Stillinger-Weber (force field) gives Cd5ZnSe5Te (P3) a VRH shear modulus G of 29.21 GPa, an E_VRH of 74.33 GPa, a C11 of 95.02 GPa, a C12 of 36.18 GPa, a C13 of 31.83 GPa and a C33 of 99.41 GPa.

GGA-PBEsol gives Al3B4N6As (R3m) a R(589 nm) of 11.10 %, a real refractive index (589 nm) of 1.965, a k (589 nm) of 0.224, a real refractive index (193 nm) of 2.761 and a k (193 nm) of 1.177.

GGA-PBEsol predicts that ordered Ta0.25Nb0.75N (P21/m) (3 GPa) has an electronic density of states near the Fermi level (within about 0.4 eV) of 0.389 states/eV per atom.

PET-OMat-S (machine-learned potential) gives PdAu6Sn (I4/mmm) (on the lattice of PdAu6Ga) a K0 of 161 GPa.

r²SCAN predicts that PAuF6 (Fm-3m) has an effective mass of electrons of 0.70 m0.

rev-vdW-DF2 predicts that oxygen (P42/mnm) (2 GPa) has a magnetization M of 1.00 μB/atom.

N12 gives erbium nickel arsenide (ErNiAs) (F-43m) a calculated electronic band gap of 0.00 eV.

LDA (VWN) predicts that intermetallic Zr4CuZnGa2 (R-3m) has a calculated electronic band gap of 0.00 eV.

PET-OMat-S (machine-learned potential) predicts that intermetallic HfLi4Zn (F-43m) has a volume of 16.1 Å3/atom.

PET-MAD-S 1.6 (machine-learned potential) gives intermetallic HfPd (P4/nmm) a volume of 18.3 Å3/atom.

r²SCAN gives 3R-LaCuO2 (-1.5% isotropic strain within the (11-20) plane) a calculated minimum vertical band gap of 2.637 eV.

PET-OMAD-S (machine-learned potential) predicts that Au4Pb (I4/m) (remark: without LO-TO splitting) has an ω_max(Γ) of 153 cm^-1.

r²SCAN gives ordered Cd0.4Hg0.6Se0.4Te0.2S0.4 (Pm) a volume of 29.1 Å3/atom.

PET-OMAD-S (machine-learned potential) gives indium germanide (In8Ge3) (C2/m) (remark: doubtful: it relaxed to a cell whose proportions differ from the given one's by over 8%) a lowest zone-centre optic mode frequency (negative when imaginary) of 23.71 cm^-1.

rev-vdW-DF2 gives ordered InI0.5Br0.5 (C2/m) an average distance from the In site to its first coordination shell of 2.895 Å.

SevenNet-0 (machine-learned potential) predicts that ordered Li0.5Na0.5BiTi2O6 (Amm2) has a lowest zone-centre optic mode frequency (negative when imaginary) of -55.46 cm^-1.

r²SCAN gives BaSb4O6 (P4/mmm) a calculated electronic band gap of 0.00 eV.

PBEsol0 gives barium lanthanum oxide (Ba2La2O5) (P21/c) an E_onset (α = 10 μm⁻¹) of 6.326 eV, a R(589 nm) of 10.86 %, a real refractive index (589 nm) of 1.983, a k (589 nm) of 0.000, a real refractive index (193 nm) of 2.712 and a k (193 nm) of 0.196.

PET-OMAD-S+D3(BJ) (machine-learned potential) gives BeCd6Te7 (R3) a heat of formation of -0.27 eV atom⁻¹.

GGA-PBEsol gives HfZr2SiC4 (P3m1) a hole effective mass (harmonic mean over directions) of 1.171 m0.

r²SCAN gives In4HgSe3 (P2/c) a theoretical density of 7.179 g/cm³, a mean nearest-neighbor separation of 2.916 Å, a lattice constant a of 7.319 Å, a length of lattice vector b of 8.434 Å, a c lattice constant of 7.116 Å and an angle between the a and c axes of the conventional cell of 109.2 °.

MACE-MPA-0 (machine-learned potential) predicts that actinium cadmium bismuth oxide (AcCd2BiO6) (R3) has a VRH shear modulus G of 37.51 GPa, an E_VRH of 100.3 GPa, a C11 of 171.3 GPa, a C12 of 97.59 GPa, a C13 of 70.93 GPa and a C33 of 123.1 GPa.

r²SCAN predicts that lead lanthanum niobium oxide (Pb2LaNbO6) (C2/m) has an E_onset (α = 10 μm⁻¹) of 3.559 eV, a R(589 nm) of 19.57 %, a real refractive index (589 nm) of 2.587, a k (589 nm) of 0.000, a real refractive index (193 nm) of 1.999 and a k (193 nm) of 1.645.

HSE gives yttrium scandium aluminum nitride (YSc2AlN4) (Cm) a calculated minimum vertical band gap of 2.433 eV.

r²SCAN+D3(BJ) gives ordered SbGaS0.5Se2.5 (Cm) (remark: doubtful) an effective mass of electrons of 0.39 m0.

PBEsol+DMFT gives cobalt indium manganese sulfide (Co2In3MnS8) (R-3m) a largest long-lived d-shell local moment in the paramagnetic state of 3.928 μ_B and a largest unscreened (instantaneous) d-shell local moment of 4.058 μ_B.

GW (G0W0 from r²SCAN) predicts that yttrium scandate (Pnma) (ε_[001] = -3%, uniaxial) has a calculated minimum vertical band gap of 6.914 eV and a median energy of optical excitations of 10.92 eV.

GGA-PBEsol predicts that CsRbNaYCl6 (F-43m) (-2.4% biaxial strain in (001), no Poisson relaxation) has an energy relative to the unstrained structure of 7.173 meV atom⁻¹ and an average in-plane normal stress (+ tensile, − compressive) of -1.572 GPa.

SevenNet-l3i5 (machine-learned potential) predicts that vanadium chromium gallium boride (VCr2GaB4) (Pmmm) (remark: without LO-TO splitting) has an ω_max(Γ) of 899 cm^-1.

HSE predicts that iron tin tantalum oxide (FeSn2TaO8) (Immm) (remark: not the ground state) has a volume of 11.6 Å3/atom.

GGA-PBEsol predicts that LiLa2AuO2S2 (P-4m2) has a K0 of 82 GPa.

PET-OMat-S (machine-learned potential) gives lead germanide (Pb2Ge3) (R3m) a heat of formation of 0.23 eV atom⁻¹.